With HISS, we obtain for the (001) surface of scheelite-type BaMoO4 [I41/a] (12.6 Å film) a computed minimum direct band gap of 6.354 eV. Measurements on bulk BaMoO4 (scheelite, I41/a) find an optical gap of 4.47 eV (powder, ball-milled 30 min at 850 rpm, crystallite size 27 nm, UV-Vis absorption).
With r2SCAN, we obtain for NaLi5O6 [R32] (remark: doubtful: the cell and its end members may not have kept one structure) a mixing enthalpy with respect to P-6m2 LiO and P-6m2 NaO of 57.87 meV per atom.
With PET-MAD-S 1.6 (machine-learned potential), we obtain for a neutral Sn-on-Ag antisite defect (Sn_Ag) (site 1 of 2) in Ag2SnSb [#11] (32-atom cell, from the pure elements) a formation energy of 0.40 eV.
With rSCAN, we obtain for a neutral Se-on-Pb antisite defect (Se_Pb) (next to 2 S, 1 Se and 3 Te) in Pb5S2SeTe2 [#12] (30-atom cell) a computed width of the largest electronic gap close to E_F of 0.400 eV and a computed highest occupied to lowest unoccupied eigenvalue gap of 0.400 eV.